Relaxed structures from a DFT study of these cases:
- a 2-atom Pd cluster on α-cristobalite SiO2(101) with 2.4 OSiMe3 and 2.4 OH per nm²
- a single Pd adatom on α-cristobalite SiO2(101) with 2.4 OSiMe3 and 2.4 OH per nm²
- a 3-atom Pd cluster on α-cristobalite SiO2(101) with 2.4 OSiMe3 and 2.4 OH per nm²
- a 4-atom Pd cluster on α-cristobalite SiO2(101) with 2.4 OSiMe3 and 2.4 OH per nm²
- a 5-atom Pd cluster on α-cristobalite SiO2(101) with 2.4 OSiMe3 and 2.4 OH per nm²
- a 6-atom Pd cluster on α-cristobalite SiO2(101) with 2.4 OSiMe3 and 2.4 OH per nm²

They can include metastable forms and reference structures, such as a clean host or a free molecule. Learned potentials proposed many of the starting structures, and made any amorphous part.

A slab (C12H48O64Pd5Si36, net moment 2 μB), relaxed in r2SCAN+rVV10 with the first 40 atoms held:
165
Lattice="12.8567 0 0 -2.0524 12.6918 0 0 0 30.6" pbc="T T F"
H 7.08 2.814 2
H 3.353 5.987 2
H -0.375 9.16 2
H 8.755 12.333 2
H 1.73 0.184 2.474
H 10.859 3.357 2.474
H 7.132 6.53 2.474
H 3.405 9.703 2.474
O 5.86 1.102 3.332
O 2.133 4.275 3.332
O 11.262 7.448 3.332
O 7.535 10.621 3.332
Si 6.589 2.542 3.355
Si 2.862 5.715 3.355
Si -0.866 8.888 3.355
Si 8.264 12.061 3.355
Si 2.254 0.294 3.843
O 9.266 0.518 3.774
Si 11.383 3.467 3.843
O 5.539 3.691 3.774
Si 7.656 6.64 3.843
O 1.812 6.864 3.774
Si 3.929 9.813 3.843
O 10.942 10.037 3.774
O 0 2.816 3.898
O 9.129 5.989 3.898
O 5.402 9.162 3.898
O 1.675 12.335 3.898
Si 5.232 0.017 4.345
O 2.383 1.84 4.29
Si 1.505 3.19 4.345
O 11.512 5.013 4.29
Si 10.634 6.363 4.345
O 7.785 8.186 4.29
Si 6.907 9.536 4.345
O 4.058 11.358 4.29
O 7.806 2.577 4.414
O 4.078 5.75 4.414
O 0.351 8.923 4.414
O 9.48 12.096 4.414
Si 9.103 1.721 4.839
Si 5.376 4.891 4.849
Si 1.648 8.069 4.841
O 10.41 2.671 4.868
O 6.681 5.845 4.867
O 2.958 9.015 4.867
Si 10.778 11.23 4.861
O -0.775 12.189 4.868
O 5.256 0.655 5.832
O 1.557 3.835 5.829
O 10.663 6.993 5.834
O 6.938 10.16 5.84
O 8.879 1.115 6.314
O 5.18 4.295 6.335
O 1.412 7.51 6.334
O 10.605 10.62 6.354
O 0.402 1.93 7.164
O 9.518 5.12 7.247
O 5.839 8.251 7.248
O 2.072 11.423 7.195
Si 4.797 0.206 7.31
Si 1.079 3.395 7.306
Si 10.207 6.583 7.329
Si 6.476 9.736 7.327
O 11.053 0.58 7.73
O 3.595 6.949 7.691
Si 9.558 1.181 7.774
O 7.325 3.765 7.819
Si 5.816 4.337 7.821
Si 2.102 7.544 7.792
O 3.685 1.214 7.909
O -0.023 4.428 7.874
O 9.133 7.651 7.888
O -0.133 10.109 7.904
Si -1.633 10.709 7.852
O 5.364 10.767 7.888
Si 12.546 0.932 8.221
O 6.057 0.246 8.312
O 9.677 2.704 8.305
O 2.323 3.407 8.332
Si 8.838 4.087 8.295
O 11.482 6.606 8.314
Si 5.072 7.255 8.272
O 7.719 9.802 8.349
Si 1.394 10.452 8.305
O -1.528 12.254 8.31
O 5.874 5.856 8.389
O 2.192 9.052 8.396
O 8.658 0.292 8.763
O 4.912 3.414 8.783
Si -0.122 5.726 8.837
O 1.225 6.621 8.771
Si 5.27 12.077 8.838
Si 3.565 2.521 8.867
Si 8.94 8.903 8.898
O 10.286 9.834 8.855
O -0.255 1.635 9.698
O 8.941 4.655 9.806
O 5.032 7.879 9.767
O 1.568 11.21 9.752
H 1.32 12.15 9.772
H 12.07 2.418 9.882
H 4.692 8.771 9.892
H 8.357 5.366 10.089
O 3.318 2.021 10.373
O -0.314 5.262 10.362
O 8.651 8.372 10.379
O 5.069 11.635 10.367
H -0.364 8.302 10.459
H 7.421 1.976 10.652
H 5.688 1.683 10.827
H 10.842 7.765 10.828
H 6.679 6.066 10.961
H 3.74 5.013 11.113
C -1.006 7.861 11.229
Pd 10.7 10.455 11.196
C 6.65 1.587 11.326
H 0.82 3.547 11.43
H 6.436 9.998 11.408
Pd 0.386 0.371 11.532
H 5.165 4.097 11.599
H 2.021 6.928 11.575
Si -0.329 6.214 11.744
Pd 0.299 11.21 11.69
H 9.453 0.297 11.759
C 7.28 6.299 11.845
Si 7.913 8.056 11.846
Si 5.014 12.521 11.781
Si 3.136 2.72 11.887
C 4.123 4.303 11.851
H 8.056 5.544 11.987
H -1.019 8.563 12.075
H 5.527 8.63 12.066
C 6.464 9.184 12.131
H 6.646 2.232 12.208
C 1.343 3.034 12.235
C 1.389 6.543 12.379
H 2.79 11.617 12.376
Pd 8.949 11.995 12.426
H 0.804 2.088 12.473
H 10.443 5.196 12.553
C 6.701 12.646 12.571
H 6.599 6.201 12.696
H 4.107 4.802 12.823
H 1.887 5.682 12.818
C 3.785 11.62 12.842
H 4.106 10.581 12.946
C 11.453 5.304 12.956
H 7.031 11.696 13.045
H 3.237 0.59 13.09
H 1.255 3.636 13.143
H 11.84 4.3 13.139
H 1.325 7.324 13.143
H 6.532 9.62 13.129
C 3.721 1.568 13.214
H 9.945 7.531 13.192
C 9.12 8.24 13.241
H 8.733 0.736 13.334
H 4.798 1.43 13.251
H 9.535 9.257 13.28
Pd -1.534 11.422 13.454
H 3.683 12.044 13.842
H 11.385 5.82 13.915
H 3.397 1.966 14.18
H 8.578 8.06 14.176

A slab (C12H48O64Pd5Si36, net moment 2 μB), relaxed in r2SCAN+rVV10 with the first 40 atoms held:
165
Lattice="12.8567 0 0 -2.0524 12.6918 0 0 0 30.6" pbc="T T F"
H 7.08 2.814 2
H 3.353 5.987 2
H -0.375 9.16 2
H 8.755 12.333 2
H 1.73 0.184 2.474
H 10.859 3.357 2.474
H 7.132 6.53 2.474
H 3.405 9.703 2.474
O 5.86 1.102 3.332
O 2.133 4.275 3.332
O 11.262 7.448 3.332
O 7.535 10.621 3.332
Si 6.589 2.542 3.355
Si 2.862 5.715 3.355
Si -0.866 8.888 3.355
Si 8.264 12.061 3.355
Si 2.254 0.294 3.843
O 9.266 0.518 3.774
Si 11.383 3.467 3.843
O 5.539 3.691 3.774
Si 7.656 6.64 3.843
O 1.812 6.864 3.774
Si 3.929 9.813 3.843
O 10.942 10.037 3.774
O 0 2.816 3.898
O 9.129 5.989 3.898
O 5.402 9.162 3.898
O 1.675 12.335 3.898
Si 5.232 0.017 4.345
O 2.383 1.84 4.29
Si 1.505 3.19 4.345
O 11.512 5.013 4.29
Si 10.634 6.363 4.345
O 7.785 8.186 4.29
Si 6.907 9.536 4.345
O 4.058 11.358 4.29
O 7.806 2.577 4.414
O 4.078 5.75 4.414
O 0.351 8.923 4.414
O 9.48 12.096 4.414
Si 9.102 1.722 4.833
Si 1.647 8.069 4.838
O 10.41 2.67 4.869
Si 5.376 4.891 4.851
O 6.681 5.847 4.867
O 2.957 9.014 4.868
Si 10.777 11.23 4.856
O -0.776 12.188 4.869
O 1.576 3.868 5.814
O 10.678 7.001 5.829
O 6.947 10.157 5.848
O 5.252 0.6 5.853
O 8.866 1.116 6.304
O 5.2 4.291 6.341
O 1.399 7.488 6.317
O 10.585 10.615 6.344
O 0.447 1.936 7.091
O 9.491 5.167 7.247
Si 1.101 3.406 7.283
Si 10.224 6.607 7.326
O 5.833 8.303 7.291
Si 4.82 0.224 7.367
Si 6.498 9.774 7.355
O 2.124 11.433 7.382
O 11.081 0.597 7.644
O 3.606 6.942 7.64
Si 9.591 1.21 7.737
Si 5.829 4.364 7.83
Si 2.107 7.526 7.763
O -0.128 10.094 7.837
Si -1.611 10.719 7.821
O 3.734 1.3 7.878
O 7.333 3.775 7.859
O -0.039 4.395 7.862
O 9.188 7.71 7.882
O 5.413 10.828 7.926
Si 12.571 0.949 8.136
O 9.725 2.739 8.243
O 6.112 0.322 8.334
O 2.322 3.434 8.329
Si 8.858 4.103 8.291
O 11.501 6.593 8.31
Si 5.057 7.271 8.266
O -1.508 12.273 8.261
O 5.905 5.899 8.355
O 2.189 9.019 8.379
O 7.747 9.818 8.381
Si 1.363 10.423 8.401
O 1.254 6.571 8.738
O 8.723 0.344 8.77
O 4.906 3.495 8.824
Si -0.107 5.702 8.816
Si 3.579 2.565 8.87
Si 8.992 8.938 8.916
O 10.322 9.893 8.884
Si 5.318 12.149 8.86
O -0.271 1.671 9.607
H 12.196 2.543 9.737
O 9.005 4.637 9.813
O 4.952 7.855 9.779
H 4.438 8.657 9.914
O 1.368 11.052 9.883
H 8.401 5.315 10.13
O -0.282 5.242 10.349
O 3.309 2.075 10.37
H -0.138 8.293 10.352
O 8.752 8.372 10.396
H 0.534 11.092 10.411
O 5.159 11.767 10.415
H 7.504 2.23 10.636
H 6.643 6.097 10.626
H 11.033 7.884 10.738
H 5.875 1.708 11.071
C -0.808 7.915 11.13
Pd -1.626 10.624 11.066
H 6.224 9.744 11.188
Pd 0.667 0.492 11.304
H 9.806 0.979 11.374
C 6.912 1.733 11.41
H 0.924 3.615 11.528
H 3.884 4.9 11.497
H 2.169 6.787 11.479
C 7.089 6.305 11.599
Si 7.556 0.02 11.75
Si -0.224 6.244 11.695
H 7.86 11.917 11.67
Si 7.888 7.986 11.766
Si 3.147 2.572 11.945
H 5.249 3.874 11.922
H 7.762 5.494 11.891
C 9.414 0.165 11.988
H -0.78 8.626 11.977
C 6.633 9.302 12.095
C 4.206 4.091 12.157
H 6.966 2.352 12.309
C 1.369 2.994 12.305
H 6.259 6.273 12.311
C 1.515 6.495 12.306
H 0.709 2.115 12.485
H 3.42 0.223 12.599
H 10.526 5.308 12.564
H 5.801 8.893 12.674
H 7.102 10.094 12.683
H 1.952 5.63 12.798
Pd 9.627 12.093 12.783
H 9.632 0.385 13.048
C 11.54 5.425 12.955
H 1.508 7.323 13.022
H 10.047 7.652 12.995
H 3.632 11.675 12.957
C 3.684 1.184 13.063
H 1.327 3.547 13.249
H 11.919 4.427 13.184
H 4.162 4.466 13.184
Pd -0.724 11.671 13.243
C 4.664 11.926 13.207
H 4.756 1.181 13.264
C 8.999 7.851 13.264
Pd 10.45 9.717 13.494
H 5.167 11.013 13.521
H 11.488 5.989 13.888
H 8.694 7.034 13.924
H 8.886 8.777 13.91
H 3.16 1.248 14.021
H 4.647 12.608 14.061

A slab (C12H48O64Pd5Si36), relaxed in r2SCAN+rVV10 with the first 40 atoms held:
165
Lattice="12.8567 0 0 -2.0524 12.6918 0 0 0 30.6" pbc="T T F"
H 7.08 2.814 2
H 3.353 5.987 2
H -0.375 9.16 2
H 8.755 12.333 2
H 1.73 0.184 2.474
H 10.859 3.357 2.474
H 7.132 6.53 2.474
H 3.405 9.703 2.474
O 5.86 1.102 3.332
O 2.133 4.275 3.332
O 11.262 7.448 3.332
O 7.535 10.621 3.332
Si 6.589 2.542 3.355
Si 2.862 5.715 3.355
Si -0.866 8.888 3.355
Si 8.264 12.061 3.355
Si 2.254 0.294 3.843
O 9.266 0.518 3.774
Si 11.383 3.467 3.843
O 5.539 3.691 3.774
Si 7.656 6.64 3.843
O 1.812 6.864 3.774
Si 3.929 9.813 3.843
O 10.942 10.037 3.774
O 0 2.816 3.898
O 9.129 5.989 3.898
O 5.402 9.162 3.898
O 1.675 12.335 3.898
Si 5.232 0.017 4.345
O 2.383 1.84 4.29
Si 1.505 3.19 4.345
O 11.512 5.013 4.29
Si 10.634 6.363 4.345
O 7.785 8.186 4.29
Si 6.907 9.536 4.345
O 4.058 11.358 4.29
O 7.806 2.577 4.414
O 4.078 5.75 4.414
O 0.351 8.923 4.414
O 9.48 12.096 4.414
Si 9.108 1.724 4.841
Si 5.375 4.893 4.846
Si 1.649 8.069 4.836
Si 10.777 11.23 4.849
O 10.411 2.676 4.864
O 6.681 5.844 4.865
O 2.957 9.015 4.865
O -0.777 12.19 4.866
O 5.264 0.648 5.837
O 1.555 3.817 5.838
O 10.646 6.997 5.837
O 6.922 10.149 5.839
O 8.944 1.135 6.331
O 5.165 4.3 6.329
O 1.419 7.479 6.315
O 10.579 10.587 6.317
O 0.408 1.947 7.239
O 2.078 11.421 7.169
Si 4.782 0.207 7.316
Si 1.1 3.405 7.329
O 9.518 5.135 7.263
Si 10.207 6.596 7.34
O 5.848 8.26 7.316
Si 6.481 9.744 7.338
O 3.612 6.927 7.675
Si 9.582 1.222 7.811
O 7.33 3.758 7.756
Si 5.828 4.342 7.801
Si 2.124 7.537 7.762
O -0.128 10.046 7.796
Si -1.624 10.662 7.796
O 11.079 0.628 7.861
O 3.688 1.244 7.894
O 0.002 4.44 7.896
O 9.134 7.642 7.946
O 5.377 10.794 7.875
Si 1.376 10.426 8.239
O -1.489 12.21 8.223
O 6.033 0.236 8.339
Si 12.611 0.897 8.275
Si 8.81 4.114 8.3
O 11.494 6.604 8.31
Si 5.069 7.239 8.304
O 2.235 9.058 8.314
O 7.753 9.845 8.316
O 9.656 2.739 8.362
O 2.345 3.424 8.353
O 5.904 5.855 8.373
O 8.651 0.324 8.764
O 4.943 3.415 8.774
Si -0.102 5.746 8.841
O 1.242 6.643 8.762
O 10.317 9.832 8.824
Si 5.277 12.094 8.823
Si 3.593 2.531 8.871
Si 8.965 8.95 8.895
O 1.4 11.214 9.666
O -0.055 1.429 9.816
O 8.812 4.711 9.808
O 4.981 7.803 9.816
H 8.385 5.559 9.961
H 12.46 2.283 10.103
H 4.327 8.468 10.071
H -0.466 8.282 10.221
H 0.534 11.513 10.153
O 3.378 2.089 10.406
O -0.268 5.305 10.382
O 8.611 8.5 10.389
O 5.119 11.659 10.371
H 7.664 2.017 10.669
H 5.925 1.777 10.873
H 10.826 7.846 10.897
H 3.853 5.141 10.969
Pd 1.404 0.197 11.134
C -0.969 7.928 11.126
H 2.073 7.167 11.325
Pd 2.692 11.485 11.333
C 6.895 1.647 11.354
H 5.298 4.245 11.434
H 0.981 3.727 11.481
H 6.125 9.769 11.591
H 7.688 12.666 11.607
C 4.266 4.463 11.722
Si -0.224 6.342 11.702
Si 5.225 12.567 11.773
Si 3.289 2.88 11.885
H 7.429 6.026 11.931
H -0.818 8.729 11.858
Si 8.151 8.376 11.973
Pd 2.077 9.037 12.011
H 9.186 6.109 12.143
H 5.692 8.147 12.112
Pd 10.758 11.133 12.114
H 6.929 2.285 12.241
C 1.522 6.764 12.215
C 1.499 3.183 12.272
C 6.408 8.955 12.259
H 0.99 2.223 12.44
C 8.241 6.574 12.421
C 6.969 12.5 12.417
Pd 0.412 11.105 12.501
H 2.135 5.965 12.627
H 10.871 4.923 12.695
H 4.294 5.004 12.672
H 10.361 9.266 12.758
H 7.199 11.543 12.881
H 1.435 7.536 13.039
C 9.295 9.407 13.037
H 9.017 10.482 12.999
H 2.996 11.364 13.028
C 11.708 5.506 13.084
C 4.115 11.746 13.061
H 9.186 0.588 13.165
H 3.496 0.829 13.22
H 5.044 1.708 13.226
H 1.415 3.76 13.197
C 3.963 1.822 13.251
H 6.318 9.306 13.291
H 4.624 10.853 13.425
H 8.107 6.438 13.497
H -0.51 4.827 13.649
H 11.308 6.247 13.782
H 4.005 12.45 13.892
H 9.219 9.135 14.094
H 3.695 2.285 14.206

A slab (C12H48O64Pd5Si36, net moment 2 μB), relaxed in r2SCAN+rVV10 with the first 40 atoms held:
165
Lattice="12.8567 0 0 -2.0524 12.6918 0 0 0 30.6" pbc="T T F"
H 7.08 2.814 2
H 3.353 5.987 2
H -0.375 9.16 2
H 8.755 12.333 2
H 1.73 0.184 2.474
H 10.859 3.357 2.474
H 7.132 6.53 2.474
H 3.405 9.703 2.474
O 5.86 1.102 3.332
O 2.133 4.275 3.332
O 11.262 7.448 3.332
O 7.535 10.621 3.332
Si 6.589 2.542 3.355
Si 2.862 5.715 3.355
Si -0.866 8.888 3.355
Si 8.264 12.061 3.355
Si 2.254 0.294 3.843
O 9.266 0.518 3.774
Si 11.383 3.467 3.843
O 5.539 3.691 3.774
Si 7.656 6.64 3.843
O 1.812 6.864 3.774
Si 3.929 9.813 3.843
O 10.942 10.037 3.774
O 0 2.816 3.898
O 9.129 5.989 3.898
O 5.402 9.162 3.898
O 1.675 12.335 3.898
Si 5.232 0.017 4.345
O 2.383 1.84 4.29
Si 1.505 3.19 4.345
O 11.512 5.013 4.29
Si 10.634 6.363 4.345
O 7.785 8.186 4.29
Si 6.907 9.536 4.345
O 4.058 11.358 4.29
O 7.806 2.577 4.414
O 4.078 5.75 4.414
O 0.351 8.923 4.414
O 9.48 12.096 4.414
Si 9.104 1.722 4.836
Si 5.376 4.892 4.847
Si 1.648 8.067 4.838
O 10.41 2.672 4.868
O 6.681 5.846 4.867
O 2.957 9.014 4.867
Si 10.778 11.231 4.858
O -0.776 12.19 4.867
O 5.244 0.639 5.837
O 1.554 3.839 5.831
O 10.66 7.003 5.831
O 6.95 10.157 5.84
O 8.887 1.12 6.314
O 5.185 4.297 6.335
O 1.415 7.469 6.314
O 10.602 10.62 6.349
O 0.426 1.937 7.178
Si 4.793 0.215 7.333
Si 1.099 3.404 7.317
O 9.535 5.137 7.258
Si 10.22 6.602 7.331
O 5.85 8.262 7.265
Si 6.489 9.746 7.331
O 2.096 11.425 7.255
O 11.073 0.588 7.72
O 3.62 6.915 7.658
Si 9.578 1.189 7.767
O 7.345 3.762 7.793
Si 5.839 4.342 7.812
Si 2.13 7.528 7.756
Si -1.614 10.7 7.839
O 3.701 1.258 7.9
O -0.009 4.424 7.909
O 9.153 7.666 7.911
O -0.124 10.081 7.873
O 5.378 10.786 7.872
Si 12.568 0.925 8.215
O 6.083 0.286 8.302
O 9.694 2.71 8.307
O 2.342 3.429 8.343
Si 8.85 4.09 8.287
O 11.507 6.627 8.303
Si 5.083 7.243 8.263
O 2.233 9.037 8.322
Si 1.395 10.431 8.332
O -1.508 12.247 8.303
O 5.916 5.862 8.378
O 7.732 9.817 8.355
O 8.686 0.298 8.762
O 4.939 3.437 8.791
Si -0.101 5.749 8.833
O 1.257 6.623 8.762
Si 5.282 12.099 8.814
Si 3.591 2.542 8.874
Si 8.965 8.933 8.908
O 10.309 9.853 8.864
O -0.24 1.597 9.708
O 8.925 4.652 9.804
O 5.004 7.848 9.767
O 1.509 11.119 9.783
H 12.103 2.391 9.896
H 4.602 8.714 9.889
H 8.387 5.413 10.044
O 5.084 11.656 10.346
O 3.356 2.1 10.403
O -0.309 5.349 10.381
H -0.31 8.396 10.383
O 8.672 8.409 10.392
H 0.715 11.224 10.367
H 7.527 2.031 10.592
H 10.885 7.914 10.826
H 5.812 1.743 10.897
H 3.77 5.13 11.003
H 6.774 6.069 11.142
C -0.947 8 11.183
C 6.811 1.643 11.322
H 6.272 9.869 11.329
Pd -1.429 10.497 11.263
Pd 0.782 0.353 11.458
H 0.873 3.642 11.452
H 5.201 4.238 11.516
H 2.083 7.026 11.5
H 9.583 0.439 11.58
Si -0.277 6.346 11.721
Si 5.169 12.566 11.734
C 4.161 4.456 11.77
Si 3.207 2.858 11.879
Si 7.965 8.124 11.872
Pd 9.192 11.942 11.872
H 8.271 5.62 12.015
C 7.448 6.334 11.963
H 5.55 8.486 12.146
H -0.899 8.673 12.068
C 6.424 9.139 12.123
H 6.877 2.285 12.204
C 1.402 3.119 12.248
C 1.454 6.666 12.318
H 2.953 11.809 12.41
C 6.938 12.587 12.355
H 0.874 2.165 12.461
H 7.327 11.558 12.531
H 10.491 5.421 12.639
Pd 0.585 11.621 12.579
H 4.155 4.996 12.72
H 1.938 5.799 12.761
H 6.865 6.207 12.88
C 3.949 11.755 12.886
C 11.519 5.512 12.996
H 4.195 10.7 13.017
H 1.417 7.457 13.075
H 9.567 9.515 13.146
H 6.473 9.672 13.074
H 4.943 1.617 13.204
H 1.299 3.696 13.171
H 11.887 4.503 13.197
H 10.027 7.806 13.241
C 9.178 8.489 13.229
H 9.075 0.462 13.285
H 3.339 0.835 13.279
C 3.874 1.807 13.257
Pd -1.772 11.804 13.628
H 11.507 6.06 13.94
H 3.883 12.223 13.868
H 3.659 2.299 14.211
H 8.665 8.401 14.192

A slab (C12H48O64Pd5Si36, net moment 2 μB), relaxed in r2SCAN+rVV10 with the first 40 atoms held:
165
Lattice="12.8567 0 0 -2.0524 12.6918 0 0 0 30.6" pbc="T T F"
H 7.08 2.814 2
H 3.353 5.987 2
H -0.375 9.16 2
H 8.755 12.333 2
H 1.73 0.184 2.474
H 10.859 3.357 2.474
H 7.132 6.53 2.474
H 3.405 9.703 2.474
O 5.86 1.102 3.332
O 2.133 4.275 3.332
O 11.262 7.448 3.332
O 7.535 10.621 3.332
Si 6.589 2.542 3.355
Si 2.862 5.715 3.355
Si -0.866 8.888 3.355
Si 8.264 12.061 3.355
Si 2.254 0.294 3.843
O 9.266 0.518 3.774
Si 11.383 3.467 3.843
O 5.539 3.691 3.774
Si 7.656 6.64 3.843
O 1.812 6.864 3.774
Si 3.929 9.813 3.843
O 10.942 10.037 3.774
O 0 2.816 3.898
O 9.129 5.989 3.898
O 5.402 9.162 3.898
O 1.675 12.335 3.898
Si 5.232 0.017 4.345
O 2.383 1.84 4.29
Si 1.505 3.19 4.345
O 11.512 5.013 4.29
Si 10.634 6.363 4.345
O 7.785 8.186 4.29
Si 6.907 9.536 4.345
O 4.058 11.358 4.29
O 7.806 2.577 4.414
O 4.078 5.75 4.414
O 0.351 8.923 4.414
O 9.48 12.096 4.414
Si 9.102 1.722 4.835
Si 5.377 4.892 4.847
Si 1.649 8.069 4.836
O 10.41 2.669 4.868
O 6.682 5.846 4.865
O 2.957 9.015 4.865
Si 10.779 11.232 4.857
O -0.776 12.192 4.865
O 5.251 0.628 5.841
O 1.539 3.846 5.827
O 10.667 6.997 5.831
O 6.963 10.151 5.843
O 8.865 1.121 6.31
O 5.187 4.3 6.337
O 1.419 7.476 6.314
O 10.606 10.623 6.346
O 0.402 1.954 7.175
Si 4.789 0.229 7.34
Si 1.075 3.42 7.313
O 9.52 5.137 7.25
Si 10.205 6.603 7.325
O 5.818 8.279 7.257
Si 6.481 9.75 7.331
O 2.074 11.448 7.29
O 11.05 0.582 7.688
O 3.607 6.924 7.683
Si 9.558 1.19 7.76
O 7.336 3.767 7.81
Si 5.834 4.359 7.816
Si 2.119 7.543 7.763
Si -1.627 10.711 7.843
O 5.378 10.811 7.848
O 3.709 1.301 7.872
O -0.03 4.443 7.904
O 9.131 7.673 7.874
O -0.135 10.102 7.895
Si 12.535 0.936 8.199
O 6.071 0.292 8.322
O 9.69 2.712 8.293
O 2.323 3.453 8.329
Si 8.846 4.092 8.287
O 11.476 6.631 8.318
Si 5.075 7.258 8.27
O 2.221 9.053 8.325
O -1.538 12.262 8.3
O 5.917 5.883 8.366
O 7.704 9.798 8.383
Si 1.381 10.446 8.364
O 8.672 0.31 8.772
O 4.918 3.478 8.804
Si -0.12 5.763 8.837
O 1.232 6.643 8.757
O 10.29 9.852 8.845
Si 5.273 12.101 8.817
Si 3.576 2.573 8.857
Si 8.961 8.92 8.899
O 12.529 1.628 9.684
O 8.943 4.645 9.806
O 5.016 7.858 9.777
O 1.5 11.103 9.828
H 11.991 2.41 9.852
H 4.616 8.724 9.909
H 8.425 5.415 10.053
O 5.087 11.618 10.34
O 3.324 2.105 10.37
O -0.307 5.367 10.388
H -0.168 8.437 10.419
O 8.721 8.36 10.38
H 0.717 11.243 10.412
H 7.403 2.018 10.727
H 11.013 8.009 10.871
H 5.71 1.58 10.959
H 6.789 6.033 11.132
C -0.811 8.05 11.218
H 3.952 4.997 11.308
H 6.365 9.85 11.32
Pd 0.732 0.429 11.354
C 6.7 1.536 11.414
H 2.193 6.919 11.394
Pd -1.392 10.501 11.393
H 9.567 0.452 11.482
H 0.972 3.714 11.513
Si -0.186 6.364 11.723
Pd 9.191 11.858 11.672
H 5.316 3.983 11.765
Si 5.184 12.481 11.758
Si 3.208 2.705 11.913
Si 8.022 8.073 11.862
C 4.281 4.226 12.01
H 8.27 5.561 12.02
C 7.464 6.294 11.954
H -0.726 8.706 12.117
C 6.511 9.126 12.122
C 1.58 6.62 12.248
H 5.617 8.503 12.174
H 6.687 2.13 12.331
C 1.433 3.101 12.288
C 6.976 12.598 12.284
H 0.814 2.189 12.433
H 4.034 0.477 12.479
H 3.149 11.347 12.532
H 7.401 11.582 12.471
H 10.6 5.464 12.712
H 2.038 5.746 12.705
Pd 0.423 11.887 12.715
H 6.872 6.191 12.868
H 4.264 4.664 13.011
C 11.638 5.558 13.039
H 1.613 7.437 12.976
C 4.123 11.571 12.985
C 3.792 1.374 13.093
H 6.603 9.67 13.064
H 9.141 0.49 13.2
H 1.37 3.637 13.241
H 12.01 4.552 13.244
H 10.101 7.739 13.204
C 9.243 8.409 13.218
H 9.618 9.442 13.168
H 4.579 10.62 13.262
H 4.703 1.61 13.645
Pd 10.802 11.833 13.606
H 3.004 1.135 13.824
H 3.951 12.146 13.896
H 11.652 6.121 13.975
H 8.737 8.28 14.18
